Within GGA-PBE, an ultrathin sheet of germanium monoselenide (remark: without LO-TO splitting) is found to have an ω_max(Γ) of 231 cm^-1.